## product-side complex on the gas-phase ligand-exchange pathway from Ta(CH3)3Br2 + Al(CH3)3 to Ta(CH3)4Br + Al(CH3)2Br, in the singlet electronic state
ωB97X-D3(BJ) results
Al-Br internuclear distance for the bond formed in going from reactants to products: 2.43 Å
MBO of the Al–Br bond that forms in the reaction: 0.65

## pre-reaction complex of the gas-phase ligand exchange Sc(CH3)2Br + Al(CH3)3 → Sc(CH3)3 + Al(CH3)2Br, in the singlet electronic state
ωB97X-D3(BJ) results
Al-Br internuclear distance for the bond formed in going from reactants to products: 4.71 Å
MBO of the Al–Br bond that forms in the reaction: 0.00

## transition state for the gas-phase ligand-exchange reaction SiBr(CH3)3 + Al(CH3)3 → Si(CH3)4 + Al(CH3)2Br, reaction path with 2S+1 = 1
ωB97X-D3(BJ) results
length of the forming Al–Br bond: 2.43 Å
Mayer bond order (MBO) of the Al–Br bond being formed: 0.60